At the r2SCAN level, an In atom (bonded to 4 O; to 5 O without the defect; 2.45 Å from the defect) at an O vacancy (charge +2; the missing O was bonded to 2 In and 1 Ga; nearest metals Ga at 2.1 Å, In at 2.4 Å, In at 2.8 Å, Ga at 3.5 Å and In at 3.8 Å) in InGaZnO4 quenched into the amorphous state at 270 K ps⁻¹ (remark: such values missed their lab check, which had only other elements; a learned potential made the glass; includes a lasting rearrangement of the glass; the sign means little, as η is near 1) shows a ¹¹⁵In quadrupole coupling C_Q (eQV_zz/h) of 436 MHz and an electric field gradient asymmetry parameter of 0.93.
According to r2SCAN, an In atom (bonded to 6 O; 3.17 Å from the defect) at interstitial H (charge -1; as a hydroxyl; nearest metals In at 2.6 Å, In at 2.8 Å, Zn at 2.8 Å, In at 2.9 Å and Zn at 3.0 Å) in a-In–Ga–Zn–O with cation ratio In:Ga:Zn = 4:2:3 (remark: such values missed their lab check, which had only other elements; a learned potential made the glass; it may ionize in a larger cell; metals trap two of the electrons, and in HSE06 such forms are almost never as stable as charge +1) has a ¹¹⁵In quadrupole coupling C_Q (eQV_zz/h) of 243 MHz and an electric field gradient asymmetry parameter of 0.15.
According to r2SCAN, an In atom (bonded to 4 O; 3.99 Å from the defect) at interstitial H (charge -1; as H on metal; nearest metals Zn at 1.6 Å, In at 2.0 Å, Zn at 2.8 Å, Zn at 3.5 Å and Zn at 3.6 Å) in a-In–Ga–Zn–O with cation ratio In:Ga:Zn = 2:1:2 (remark: such values missed their lab check, which had only other elements; a learned potential made the glass; usually not the lowest form at this charge; the sign means little, as η is near 1) has a ¹¹⁵In quadrupole coupling C_Q (eQV_zz/h) of 219 MHz and an electric field gradient asymmetry parameter of 0.95.
According to HSE06 on r2SCAN geometries, an In atom (bonded to 5 O at 2.09 to 2.20 Å) in amorphous In-Ga-Zn oxide (In:Ga:Zn = 4:1:1) (defect-free, quenched sample 4) (remark: such values missed their lab check, which had only other elements; a learned potential made the glass) has a ¹¹⁵In quadrupole coupling C_Q (eQV_zz/h) of 326 MHz.
According to HSE06 on r2SCAN geometries, an In atom (bonded to 5 O; 3.22 Å from the defect) at an O vacancy holding one H (charge +1; as H on metal; the missing O was bonded to 4 In; nearest metals In at 2.2 Å, In at 2.2 Å, In at 2.3 Å, In at 2.3 Å and In at 3.4 Å) in a-In–Ga–Zn–O with cation ratio In:Ga:Zn = 10:1:1 (remark: such values missed their lab check, which had only other elements; a learned potential made the glass) has a ¹¹⁵In quadrupole coupling C_Q (eQV_zz/h) of 203 MHz.
According to HSE06 on r2SCAN geometries, an In atom (bonded to 4 O; to 5 O without the defect; 2.49 Å from the defect) at an O vacancy (charge +2; the missing O was bonded to 4 In; nearest metals In at 2.1 Å, In at 2.4 Å, In at 2.5 Å, In at 2.6 Å and Zn at 3.7 Å) in a-In–Ga–Zn–O with cation ratio In:Ga:Zn = 5:1:3 (remark: such values missed their lab check, which had only other elements; a learned potential made the glass) has a ¹¹⁵In quadrupole coupling C_Q (eQV_zz/h) of 325 MHz.
At the HSE06 on r2SCAN geometries level, an In atom (bonded to 6 O; 3.89 Å from the defect) at interstitial H (charge -1; as a hydroxyl; nearest metals In at 2.5 Å, In at 2.7 Å, Zn at 2.8 Å, Zn at 2.8 Å and In at 2.9 Å) in a-In–Ga–Zn–O with cation ratio In:Ga:Zn = 2:1:1 (remark: such values missed their lab check, which had only other elements; a learned potential made the glass; the structure isn't a minimum in HSE06; metals trap two of the electrons, and in HSE06 such forms are almost never as stable as charge +1; includes a lasting rearrangement of the glass) shows a ¹¹⁵In quadrupole coupling C_Q (eQV_zz/h) of 243 MHz.